Simulation summary

* bixbyite indium oxide [Ia-3], As dopant on an O site (As_{O}), using elemental reference phases for the atomic chemical potentials: r²SCAN with HSE06 band edges (remark: an unsure finite-size correction; not checked against measurements) formation energy with Fermi level in mid gap 3.15 eV, most stable charge with Fermi level in mid gap 5 e